Calculated properties

Formula  Space group  Case  Theory  Remark  Result
arsenic–technetium neutral-atom pair in isolation  -  lowest-energy state found, classical scattering from the repulsive branch, as a function of c.m. collision energy  scalar-relativistic Hartree-Fock  not checked against measurements  momentum-transfer cross section at 100 eV 4.57 Å²; momentum-transfer cross section at 300 eV 2.84 Å²; momentum-transfer cross section at 1000 eV 1.51 Å²; momentum-transfer cross section at 3000 eV 0.811 Å²
titanium diffusion in bulk body-centered cubic molybdenum  -  -  RPBE  the same calculation in r2SCAN missed its lab check  activation energy for diffusion (including any defect formation energy) 4.09 eV
iridium monosilicide  Pnma, #62  vacancies created by randomly removing Si atoms, concentration 12% on the silicon sublattice, 6.0 per 100 sites overall  DFT-PBEsol  a cell changed shape, which a film might not allow  minimum interatomic distance r$_{min}$ for Si-Si pairs 2.54 angstrom; smallest separation between any silicon atom and its nearest iridium neighbour 2.31 angstrom; minimum interatomic distance r$_{min}$ for Ir-Ir pairs 2.68 angstrom
clean Si(100)-p(2×2) with buckled dimers  -  reaction SiH3Me → SiH2Me* + H* (SiH3Me = methylsilane), 1.18 nm² supercell  HSE06-D3(BJ)//r2SCAN+rVV10  r2SCAN+rVV10 missed its lab check on barriers; a lower path may exist  transition-state energy relative to the adsorbed state 0.34 eV; E$_{TS}$ − E(separated reactants) -0.40 eV
one Sc atom on free-standing monolayer h-BN with a single N vacancy  -  -  RPBE on r2SCAN+rVV10 geometries  the same calculation in r2SCAN+rVV10 missed its lab check  E$_{TS}$ − E$_{free}$ atom for penetration through the sheet 1.00 eV; energy at the through-sheet saddle point with respect to an adatom on the defect-free sheet 0.93 eV
the reaction Al(CH3)3Cl* + WOCl3* → Al(CH3)2Cl* + WO(CH3)Cl3* on W(110)  -  -  harmonic transition-state theory on rev-vdW-DF2  this method missed its lab check on barriers; the barrier may be far too high, as the path may not begin at the reactant's lowest pose; only an estimate, as no saddle converged; further bonds break past the saddle  log10(k$_{rev}$/s⁻¹) at 300 °C, per site at unit coverages -5.3
Σ5 (310)[001] symmetric tilt coincidence-site-lattice boundary in CsCl-type RhAl with Cl occupying the Al site  -  replacing aluminum 1.2 Å from the grain-boundary plane, one solute atom for every 0.84 nm²  DFT (r2SCAN)  not checked against measurements  segregation energy E$_{seg}$ (zero: solute substituting in bulk RhAl, negative: bound) -1.47 eV
Rh(C$_2$H$_4$)(acac)(ads) → Rh(C$_2$H$_4$)(ads) + acac(ads) on Rh(111)  -  acac: acetylacetonate  RPBE//rev-vdW-DF2  this method puts whole depositions too far uphill  reaction energy E$_{rxn}$, non-interacting separate adsorbates -0.20 eV
amorphous Al$_2$O$_3$ with 7.2 OH per 100 Å² of surface  -  reaction butanal → butanal* (bound by its C and its O), 1.11 nm² supercell  ωB97M-V//r2SCAN+rVV10  not checked against measurements; one patch of a glass that a learned potential made; the product is barely a minimum; the slab has a lower form  reaction energy from the separated reactants to the adsorbed products -0.63 eV
the gas-phase protolysis WCl6 + HI → WCl5I + HCl  -  -  transition-state theory with Eckart tunneling on ωB97M-V//ωB97X-D3(BJ)  this method missed its lab check on rates  log10 of the high-pressure-limit rate constant (cm³ molecule⁻¹ s⁻¹) at 100 °C -30.1; log10 of the high-pressure-limit rate constant (cm³ molecule⁻¹ s⁻¹) at 200 °C -26.3; log10 of the high-pressure-limit rate constant (cm³ molecule⁻¹ s⁻¹) at 300 °C -23.8; log10 of the high-pressure-limit rate constant (cm³ molecule⁻¹ s⁻¹) at 400 °C -22.0
amorphous HfO2 with 6.7 OH per nm²  -  reaction HfCpCl3 → Hf(C5H5)Cl2* + Cl* (HfCpCl3 = trichloro(cyclopentadienyl)hafnium), 1.19 nm² cell  ωB97M-V//r2SCAN+rVV10  r2SCAN+rVV10 missed its lab check on barriers; one patch of a glass that a learned potential made  transition-state energy relative to the adsorbed state 0.72 eV; E$_{TS}$ − E(separated reactants) -1.85 eV
MoH$_2$* → MoH* + H* on the Si-terminated Mo$_3$Si(110) surface  -  -  optB88-vdW//rev-vdW-DF2  this method puts whole depositions too far uphill  reaction energy E$_{rxn}$, non-interacting separate adsorbates 0.21 eV
amorphous InGaZnO4 of low density (5.53 g/cm³)  -  In atom (bonded to 6 O; to 5 O without the defect; 2.69 Å from the defect) at interstitial H (charge +1; as a hydroxyl; nearest metals Zn at 2.6 Å, In at 2.7 Å, In at 2.8 Å, Ga at 3.2 Å and Ga at 3.2 Å)  DFT (r2SCAN)  such values missed their lab check, which had only other elements; a learned potential made the glass; includes a lasting rearrangement of the glass  ¹¹⁵In nuclear quadrupole coupling constant (C_Q) -327 MHz; η$_Q$ 0.17
O$_2$ on the bare Ta-terminated θ-TaN(0001) surface  -  coverage 1.12 per nm², reacted: split into 2 × O (on Ta), 1 O-O bond opened  r2SCAN+rVV10  the surface is metastable, as it has a lower form  shortest O-Ta bond length between adsorbate and surface 2.01 angstrom
bare TiN(100) following oxygen adsorption, 22.4 × 10¹⁴ cm⁻² O added  -  reaction O(g) → O(surface), 0.71 nm² surface cell  rev-vdW-DF2//r2SCAN+rVV10  not checked against measurements; a rebuilt layer, which a real surface needn't reach; the slab may be too thin  avg. reaction energy, zero to current coverage -5.95 eV
scission of surface-bound CH$_3$CCHCCH$_3$ into surface-bound CH$_3$CCH and CH$_3$C on the Al/Ni termination of NiAl(110)  -  -  rev-vdW-DF2  this method missed its lab check  barrier height from the adsorbed reactant to the transition state 0.79 eV